Calculated properties

formula & symmetry & functional & remark & result & experiment \\
\hline
CoK₂Se₂ & Ibam & DFT-PBEsol & not the ground state & crystallographic density Dx 3.582 g/cm³; average nearest-neighbor distance ⟨dNN⟩ 2.731 Å; a-axis length 6.892 Å; cell parameter along the b axis 13.04 Å; lattice constant c 6.088 Å; mean distance between the potassium site and the 10 closest atoms 3.449 Å & - \\
zinc-blende AlP & F-43m & DFT-r2SCAN & - & crystallographic density Dx 2.349 g/cm³; average nearest-neighbor distance ⟨dNN⟩ 2.370 Å; a-axis length 5.473 Å; mean distance between the phosphorus site and the 4 closest atoms 2.370 Å & density 2.42 g/cm³, a = 5.464 Å (zincblende) \\